{"compound": "amorphous SiO2 with 4.1×10¹⁴ OH/cm²", "system": "reaction O-H* + Si(nPr)(OMe)3 → O-Si(nPr)(OMe)2* + MeOH (Si(nPr)(OMe)3 = trimethoxy(propyl)silane), at a gas pressure of 10 Pa, in a 1.45 nm² simulation cell", "method": "transition-state theory on HSE06-D3(BJ)//r2SCAN+rVV10", "remark": "r2SCAN+rVV10 missed its lab check on sticking probabilities; one patch of a glass that a learned potential made; the slab has a lower form", "log10 of the net rate per site in s⁻¹ at 150 °C, ignoring competing reactions": -4.9, "log10 of the net rate per site in s⁻¹ at 250 °C, ignoring competing reactions": -4.0, "log10 of the net rate per site in s⁻¹ at 350 °C, ignoring competing reactions": -4.1, "log10 of the net rate per site in s⁻¹ at 450 °C, ignoring competing reactions": -4.1}